First-principles data

We ran r²SCAN on SmCo3P2 (space group Pmmn) and found that its non-4f contribution to the total magnetic moment is 1.25 μB per formula unit, its magnetization excluding 4f moments is 0.18 T and its percent spin polarization at the Fermi level excluding 4f moments is 34.
We ran HSE06 on Ba2NiB2O6 (space group C2/m, monoclinic) and found that its maximum absolute site-projected moment within Ni spheres is 1.76 Bohr magnetons.
When Ga2Nd4O9 (space group P2_1/c, monoclinic) is calculated with r²SCAN, the second-order elastic constant C11 is 190 GPa, the second-order elastic constant C12 is 85.6 GPa, the second-order elastic constant C13 is 90.2 GPa, the second-order elastic constant C22 is 218 GPa, the second-order elastic constant C23 is 94.0 GPa and the second-order elastic constant C33 is 177 GPa.
We ran GW (G₀W₀@r2SCAN) on tetragonal LaOF and found that its renormalisation factor Z at the valence-band maximum is 0.77 and its Z(CBM) is 0.82.